Calculated properties

## periclase (MgO), Li interstitial (Li(i))
r2SCAN with HSE06 band edges results
(0/+1) charge transition level above the VBM: 6.49 eV
(0/+1) charge transition level below the CBM: 0.05 eV

## baghdadite (ZrCa3Si2O9), self-localized hole
DFT-r2SCAN results
self-trapping energy: 0.93 eV
height of the level above the top of the valence band: 2.49 eV
energy cost of the lattice distortion: 1.56 eV

## Sr-Pd-Al compound Sr2Pd2Al (space group Fdd2, #43), (111) surface, Sr termination above Al and, on the other side, SrPd termination above Sr
DFT-r2SCAN results
mean surface excess energy per unit area: 0.78 J/m2
mean direction-averaged surface stress (tensile positive): 1.0 N/m

## potassium tin chloride KSn2Cl5 (space group I4/mcm, #140), (102) surface, Sn termination above Cl, from the bulk band edges
r2SCAN+rVV10 results
conduction band minimum below the vacuum level: 3.10 eV